[r2SCAN+rVV10] a-Al2O3 with a surface OH coverage of 7.2 per nm², reaction O-H* + Ru(EtCp)(NC4H4) → O-Ru(NC4H4)* + EtCpH (Ru(EtCp)(NC4H4) = (ethylcyclopentadienyl)(pyrrolyl)ruthenium), cell footprint 1.11 nm² (remark: one patch of a glass that a learned potential made; the slab has a lower form): H-C distance at the transition state (a bond that the reaction forms) = 1.10 Å, Ru-O distance at the transition state (a bond that the reaction forms) = 3.13 Å, O-H distance at the transition state (a bond that the reaction breaks) = 2.01 Å, lower bound on the transition state's imaginary frequency = 78 cm-1
[r2SCAN+rVV10] amorphous MoO3 surface bearing 4.1 OH groups per square nanometer, a model of the native oxide on Mo metal, reaction O-H* + HfCp(OMe)3 → O-Hf(OMe)3* + CpH (HfCp(OMe)3 = (cyclopentadienyl)trimethoxohafnium), cell footprint 1.46 nm² (remark: one patch of a glass that a learned potential made): H-C distance at the transition state (a bond that the reaction forms) = 1.31 Å, Hf-O distance at the transition state (a bond that the reaction forms) = 2.11 Å, O-H distance at the transition state (a bond that the reaction breaks) = 1.34 Å, lower bound on the transition state's imaginary frequency = 913 cm-1
[r2SCAN+rVV10] (2×2) oxygen-covered Ru(0001) surface at 1/4 monolayer coverage in hcp sites, reaction Ru(dmbd)(CO)3 → C9H9O3Ru* + H* (dissociative adsorption; dmbd = 2,3-dimethylbutadiene), cell cross-section 1.01 nm² parallel to the surface: H-C distance at the transition state (a bond that the reaction breaks) = 1.60 Å, lower bound on the transition state's imaginary frequency = 859 cm-1
[r2SCAN+rVV10] hydroxylated β-Ga2O3(010), with 5.8 terminal OH and 5.8 bridging OH per nm², reaction O-H* + GaMe3 → O-GaMe2* + CH4 (first ligand exchange), 1.37 nm² cell: H-C distance at the transition state (a bond that the reaction forms) = 1.40 Å, Ga-O distance at the transition state (a bond that the reaction forms) = 3.27 Å, O-H distance at the transition state (a bond that the reaction breaks) = 1.26 Å, Ga-C distance at the transition state (a bond that the reaction breaks) = 2.23 Å, lower bound on the transition state's imaginary frequency = 1112 cm-1
[r2SCAN+rVV10] silanol-terminated SiO2(101) in the α-cristobalite structure, αOH = 4.9 OH/nm² (single silanols only), reaction O-AlMe2* + H → O-AlMe* + CH4 (ligand's removal by a hydrogen atom; following O-H* + AlMe3 → O-AlMe2* + CH4; the grafted Al is bonded to one O and one OH of the surface), cell cross-section 1.63 nm² parallel to the surface: H-C distance at the transition state (a bond that the reaction forms) = 1.46 Å, Al-C distance at the transition state (a bond that the reaction breaks) = 2.22 Å, lower bound on the transition state's imaginary frequency = 970 cm-1
[r2SCAN+rVV10] amorphous Si3N4, surface groups: 4.3 NH2/nm² + 4.3 NH/nm², reaction N-H* + RuCp2 → N-Ru(C5H5)* + CpH (RuCp2 = bis(cyclopentadienyl)ruthenium), cell footprint 1.16 nm² (remark: one patch of a glass that a learned potential made; the slab has a lower form): H-C distance at the transition state (a bond that the reaction forms) = 1.27 Å, Ru-N distance at the transition state (a bond that the reaction forms) = 2.16 Å, N-H distance at the transition state (a bond that the reaction breaks) = 1.48 Å, Ru-C distance at the transition state (a bond that the reaction breaks, shortest of 5) = 2.12 Å, Ru-C distance at the transition state (a bond that the reaction breaks, longest of 5) = 3.13 Å, lower bound on the transition state's imaginary frequency = 929 cm-1
[r2SCAN+rVV10] H-saturated Si(100)-(2×1) dimer surface, one H per dimer atom, reaction Si-H* + MgCp2 → Si-Mg(C5H5)* + CpH (ligand exchange on a hydrogen-ended surface), cell cross-section 1.18 nm² parallel to the surface: H-C distance at the transition state (a bond that the reaction forms) = 1.43 Å, Mg-Si distance at the transition state (a bond that the reaction forms) = 2.91 Å, Si-H distance at the transition state (a bond that the reaction breaks) = 1.81 Å, Mg-C distance at the transition state (a bond that the reaction breaks, shortest of 5) = 2.38 Å, Mg-C distance at the transition state (a bond that the reaction breaks, longest of 5) = 3.05 Å, lower bound on the transition state's imaginary frequency = 816 cm-1
[r2SCAN+rVV10] hydroxylated monoclinic HfO2(-111), with 2.3 terminal OH and 2.3 bridging OH per nm², reaction O-H* + AlMe2(OiPr) → O-AlMe(OiPr)* + CH4 (first ligand exchange), calculated in a cell of 1.31 square nanometers: H-C distance at the transition state (a bond that the reaction forms) = 1.51 Å, Al-O distance at the transition state (a bond that the reaction forms) = 1.91 Å, O-H distance at the transition state (a bond that the reaction breaks) = 1.13 Å, Al-C distance at the transition state (a bond that the reaction breaks) = 2.21 Å, lower bound on the transition state's imaginary frequency = 969 cm-1
[r2SCAN+rVV10] Cu2O(100) slab with 5.6 bridge-bonded OH per nm² (native Cu oxide model), reaction O-H* + Mo(cht)(CO)3 → O-Mo(CO)3(cht·H)* (Mo(cht)(CO)3 = tricarbonyl(cycloheptatriene)molybdenum), cell footprint 1.43 nm²: H-C distance at the transition state (a bond that the reaction forms) = 1.31 Å, Mo-O distance at the transition state (a bond that the reaction forms) = 2.20 Å, O-H distance at the transition state (a bond that the reaction breaks) = 1.29 Å, lower bound on the transition state's imaginary frequency = 1030 cm-1
[r2SCAN+rVV10] TiN(111) ending in a complete oxygen layer at the would-be nitrogen sites, with every third O atom bonded to H, reaction C5H13O2Si* + H* → C3H8 + C2H6O2Si* at a full inhibitor layer of trimethoxy(propyl)silane (bound by Si(nPr)(OMe)3 + H* → SiC5H13O2* + CH4O; 1.8 per nm²), cell footprint 1.62 nm²: H-C distance at the transition state (a bond that the reaction forms) = 1.22 Å, Si-C distance at the transition state (a bond that the reaction breaks) = 2.14 Å, O-H distance at the transition state (a bond that the reaction breaks) = 1.50 Å, lower bound on the transition state's imaginary frequency = 616 cm-1, zero-point correction to the activation barrier = -0.12 eV
[r2SCAN+rVV10] AlN(0001), with NH2 on three in four of the top Al atoms and NH3 on the rest, reaction N-H* + Hf(MeCp)2Me2 → N-Hf(MeCp)2Me* + CH4 (with that N pulled off the surface in the product's settled form, so that the unit has no bond to the surface; Hf(MeCp)2Me2 = dimethylbis(methylcyclopentadienyl)hafnium), 1.00 nm² cell (remark: the polar slab has an unscreened field; the saddle covers only part of the step): H-C distance at the transition state (a bond that the reaction forms) = 1.23 Å, Hf-N distance at the transition state (a bond that the reaction forms) = 4.01 Å, N-H distance at the transition state (a bond that the reaction breaks) = 1.66 Å, Hf-C distance at the transition state (a bond that the reaction breaks) = 2.42 Å, lower bound on the transition state's imaginary frequency = 639 cm-1, zero-point correction to the transition-state energy (relative to the separated reactants) = -0.05 eV
[r2SCAN+rVV10] Ge(100)-(2×1), with one H on each dimer atom, reaction Ge-H* + AlMe3 → Ge-AlMe2* + CH4 (ligand exchange on a hydrogen-ended surface), 1.28 nm² cell: H-C distance at the transition state (a bond that the reaction forms) = 1.57 Å, Al-Ge distance at the transition state (a bond that the reaction forms) = 2.73 Å, Ge-H distance at the transition state (a bond that the reaction breaks) = 1.86 Å, Al-C distance at the transition state (a bond that the reaction breaks) = 2.10 Å, lower bound on the transition state's imaginary frequency = 997 cm-1
[r2SCAN+rVV10] otherwise clean GaAs(001)-c(4×4)α, reaction H2(g) + CH3* → H* + CH4(g) (exchange with a surface group; the molecule's H atom bonds to the surface group's C atom, and the rest of the molecule stays on the surface) at a surface Ga atom, a neighbouring As bears H, the dimer is the middle one of its block, 1.28 nm² cell: H-C distance at the transition state (a bond that the reaction forms) = 1.47 Å, H-H distance at the transition state (a bond that the reaction breaks) = 1.12 Å, Ga-C distance at the transition state (a bond that the reaction breaks) = 2.19 Å, lower bound on the transition state's imaginary frequency = 1519 cm-1
[r2SCAN+rVV10] hydroxylated h-La2O3(0001) with 10.0 OH/nm², reaction O-H* + AlMe2(OiPr) → O-AlMe(OiPr)* + CH4 (first ligand exchange), cell cross-section 1.20 nm² parallel to the surface: H-C distance at the transition state (a bond that the reaction forms) = 1.62 Å, Al-O distance at the transition state (a bond that the reaction forms) = 1.85 Å, O-H distance at the transition state (a bond that the reaction breaks) = 1.07 Å, Al-C distance at the transition state (a bond that the reaction breaks) = 2.40 Å, lower bound on the transition state's imaginary frequency = 387 cm-1
[r2SCAN+rVV10] hydroxylated monoclinic ZrO2(-111) with 4.5 bridging OH nm⁻², reaction O-H* + HfCpCl3 → O-HfCl3* + CpH (HfCpCl3 = trichloro(cyclopentadienyl)hafnium), cell footprint 1.33 nm²: H-C distance at the transition state (a bond that the reaction forms) = 1.30 Å, Hf-O distance at the transition state (a bond that the reaction forms) = 1.96 Å, O-H distance at the transition state (a bond that the reaction breaks) = 1.36 Å, Hf-C distance at the transition state (a bond that the reaction breaks, shortest of 5) = 2.62 Å, Hf-C distance at the transition state (a bond that the reaction breaks, longest of 5) = 3.51 Å, lower bound on the transition state's imaginary frequency = 908 cm-1
[r2SCAN+rVV10] amorphous InGaZnO4 with 6.9 OH per nm², reaction O-H* + AlMe3 → O-AlMe2* + CH4 (first ligand exchange), 1.16 nm² cell (remark: one patch of a glass that a learned potential made): H-C distance at the transition state (a bond that the reaction forms) = 1.36 Å, Al-O distance at the transition state (a bond that the reaction forms) = 2.95 Å, O-H distance at the transition state (a bond that the reaction breaks) = 1.27 Å, Al-C distance at the transition state (a bond that the reaction breaks) = 2.14 Å, lower bound on the transition state's imaginary frequency = 985 cm-1
[r2SCAN+rVV10] 4H-SiC(11-20), otherwise H-terminated, reaction PH2* → PH* + H* (decomposition of an adsorbed fragment; the group's H moves to a surface C atom that is bonded to its site) at two bonded surface atoms (Si-PH2 and bare C), cell cross-section 1.07 nm² parallel to the surface: H-C distance at the transition state (a bond that the reaction forms) = 1.55 Å, P-H distance at the transition state (a bond that the reaction breaks) = 1.67 Å, lower bound on the transition state's imaginary frequency = 1636 cm-1
[r2SCAN+rVV10] Ir(111), with a quarter layer of O in fcc hollows (2×2), reaction Ru(EtCp)2 → C14H17Ru* + H* (dissociative adsorption), cell cross-section 1.02 nm² parallel to the surface: H-C distance at the transition state (a bond that the reaction breaks) = 1.59 Å, lower bound on the transition state's imaginary frequency = 828 cm-1
[r2SCAN+rVV10] otherwise clean InP(001)-2×4 with mixed dimers, reaction AsH3(g) + CH3* → AsH2* + CH4(g) (exchange with a surface group; the molecule's H atom bonds to the surface group's C atom, and the rest of the molecule stays on the surface) at a surface In atom, a neighbouring P bears H, 2.77 nm² cell: H-C distance at the transition state (a bond that the reaction forms) = 1.47 Å, As-H distance at the transition state (a bond that the reaction breaks) = 1.83 Å, In-C distance at the transition state (a bond that the reaction breaks) = 2.39 Å, lower bound on the transition state's imaginary frequency = 1207 cm-1
[r2SCAN+rVV10] bare W(110), reaction C7H5O* + H2O → benzaldehyde + OH* at a full inhibitor layer of benzaldehyde (bound by benzaldehyde → C7H5O* + ½ H2; 2.0 per nm²), 1.48 nm² cell: H-C distance at the transition state (a bond that the reaction forms) = 1.56 Å, O-H distance at the transition state (a bond that the reaction breaks) = 1.26 Å, O-W distance at the transition state (a bond that the reaction breaks) = 2.01 Å, C-W distance at the transition state (a bond that the reaction breaks, shortest of 13) = 2.15 Å, C-W distance at the transition state (a bond that the reaction breaks, longest of 13) = 2.79 Å, lower bound on the transition state's imaginary frequency = 1470 cm-1
[r2SCAN+rVV10] otherwise clean (10-10) surface of GaN subjected to +3.0% strain in the surface plane, reaction NH3(g) + CH3* → NH2* + CH4(g) (exchange with a surface group; the molecule's H atom bonds to the surface group's C atom, and the rest of the molecule stays on the surface) at a surface Ga atom, H on an adjacent N, 1.40 nm² surface cell: H-C distance at the transition state (a bond that the reaction forms) = 1.26 Å, N-H distance at the transition state (a bond that the reaction breaks) = 1.57 Å, Ga-C distance at the transition state (a bond that the reaction breaks) = 2.25 Å, lower bound on the transition state's imaginary frequency = 809 cm-1